Formula	Symmetry	Case	Method	Remark	Result
h-boron nitride	P6₃/mmc, hexagonal	Mn-for-B substitution	DFT-HSE06	this method missed its lab check	max. stable charge state q 1 e; lower end of the stable charge-state range -1 e
zinc-blende indium monoantimonide	-	Si-for-In substitution	DD-RSH-CAM	this method missed its lab check	max. stable charge state q 1 e; lower end of the stable charge-state range 0.00 e
2H-tungsten(IV) selenide	-	Ir-for-W substitution	DD-RSH-CAM	a further charge may be stable	max. stable charge state q 1 e
rhombohedral yttrium oxide fluoride	R3̄m, rhombohedral	interstitial Cu	DFT-HSE06	a lower state may be missing; the carriers may be the host's own; a charge may not be stable; this method missed its lab check	max. stable charge state q 3 e
lead zirconate titanate 50/50	R3m, rhombohedral	Mo-for-Ti substitution	r²SCAN with HSE06 band edges	a further charge may be stable	max. stable charge state q 2 e; lower end of the stable charge-state range -1 e
hafnium zirconate	P2₁, monoclinic	Mg-for-Hf substitution, an ordered alloy	DFT-HSE06	the carriers may be the host's own; a charge may not be stable	max. stable charge state q 2 e
cubic zinc monoselenide	-	interstitial Si	r²SCAN with HSE06 band edges	a lower state may be missing; the guest may have taken a host atom's site	max. stable charge state q 4 e
zinc-blende indium monophosphide	-	interstitial B	DFT-HSE06	a lower state may be missing; this method missed its lab check	max. stable charge state q 3 e; lower end of the stable charge-state range 0.00 e
tungstenite (tungsten(IV) sulfide)	P6₃/mmc, hexagonal	Zn-for-W substitution	DFT-HSE06	-	max. stable charge state q 0.00 e
zinc-blende GeSi	F4̄3m, cubic	Cu-for-Si substitution	DFT-HSE06	a lower state may be missing; a charge may not be stable; a further charge may be stable; this method missed its lab check	max. stable charge state q 1 e
GeAsSe	Pnna, orthorhombic	B-for-Se substitution	r²SCAN+rVV10 with HSE06 band edges	-	max. stable charge state q 1 e
w-aluminium nitride	-	Ti-for-Al substitution	r²SCAN with HSE06 band edges	this method missed its lab check	max. stable charge state q 1 e; lower end of the stable charge-state range -1 e
cubic strontium titanium trioxide	Pm3̄m, cubic	H-for-O substitution	DFT-HSE06	a further charge may be stable; this method missed its lab check	max. stable charge state q 1 e; lower end of the stable charge-state range 0.00 e
B3 aluminum monophosphide	-	interstitial Mg	DFT-HSE06	a lower state may be missing; a further charge may be stable; this method missed its lab check	max. stable charge state q 2 e; lower end of the stable charge-state range 0.00 e
tetragonal perovskite barium metatitanate	-	interstitial P	DD-RSH-CAM	the perfect host is probably unstable at 0 K; a lower state may be missing; this method missed its lab check	max. stable charge state q 5 e; lower end of the stable charge-state range -1 e
hafnium(IV) oxide	Pca2₁, orthorhombic	W-for-Hf substitution	DD-RSH-CAM	a further charge may be stable	max. stable charge state q 2 e; lower end of the stable charge-state range -4 e
GeSi₃	P4̄m2, tetragonal	Mn-for-Si substitution, an ordered alloy, on the 2g site with 2 Si + 2 Ge neighbours at a mean 2.38 Å	r²SCAN with HSE06 band edges	this method missed its lab check	max. stable charge state q 1 e; lower end of the stable charge-state range -1 e
β-Si3N4	P63/m	interstitial Li	DFT-HSE06	a lower state may be missing; a further charge may be stable; this method missed its lab check	max. stable charge state q 1 e; lower end of the stable charge-state range 0.00 e
Ta3N5	Cmcm	P on N's site, on the 8f site with 4 Ta neighbours at a mean 2.12 Å	r²SCAN with HSE06 band edges	a further charge may be stable	max. stable charge state q 6 e
wurtzite cadmium monosulfide	-	Mg-for-Cd substitution	DD-RSH-CAM	a charge may not be stable; a further charge may be stable	max. stable charge state q 2 e; lower end of the stable charge-state range 0.00 e
hexagonal lanthanum sesquioxide	-	Ge-for-La substitution	DFT-HSE06	this method missed its lab check	max. stable charge state q 1 e; lower end of the stable charge-state range -1 e
rutile SnO2	P42/mnm	interstitial Ar	r²SCAN with HSE06 band edges	the carriers may be the host's own; a lower state may be missing; a further charge may be stable	max. stable charge state q 2 e; lower end of the stable charge-state range 0.00 e
low quartz (silicon(IV) oxide)	-	interstitial Li	r²SCAN with HSE06 band edges	a lower state may be missing; a further charge may be stable	max. stable charge state q 1 e; lower end of the stable charge-state range 0.00 e
CuAu-ordered GaAlAs2	P-4m2	Mg on Ga's site, an ordered alloy	DFT-HSE06	not checked against measurements	max. stable charge state q 0.00 e; lower end of the stable charge-state range -1 e
3R-MoS2	R3m	La on Mo's site	DD-RSH-CAM	a lower state may be missing; this method missed its lab check	max. stable charge state q 0.00 e
ZrO2	Pca21	Ir on Zr's site	DFT-HSE06	a charge may not be stable; the carriers may be the host's own	max. stable charge state q 3 e
4H-carborundum	P6₃mc, hexagonal	P-for-Si substitution, on the 2a site with 4 C neighbours at a mean 1.88 Å	DD-RSH-CAM	this method missed its lab check	max. stable charge state q 1 e; lower end of the stable charge-state range 0.00 e
c-diindium trioxide	-	As-for-O substitution	DFT-HSE06	a further charge may be stable; not checked against measurements	max. stable charge state q 5 e; lower end of the stable charge-state range 0.00 e
IGZO	R3m, rhombohedral	Zr-for-Zn substitution	DD-RSH-CAM	a further charge may be stable	max. stable charge state q 2 e; lower end of the stable charge-state range 0.00 e
ScAl₇N₈	Cm, monoclinic	Sb-for-Al substitution, an ordered alloy, on the 2a site with 4 N neighbours at a mean 1.91 Å	DFT-HSE06	a further charge may be stable	max. stable charge state q 2 e; lower end of the stable charge-state range -2 e
romarchite (tin(II) oxide)	-	interstitial Zn	DFT-HSE06	a further charge may be stable; a lower state may be missing; this method missed its lab check	max. stable charge state q 2 e; lower end of the stable charge-state range 0.00 e
zinc-blende gallium(III) antimonide	-	B-for-Sb substitution	DD-RSH-CAM	a further charge may be stable	max. stable charge state q 0.00 e; lower end of the stable charge-state range -2 e